Calculated properties

1. Si7C in I-42m: PBE shear modulus 75 GPa, Young's modulus 183 GPa
2. TiYGe in P4/nmm: r2SCAN shear modulus 61 GPa, Young's modulus 149 GPa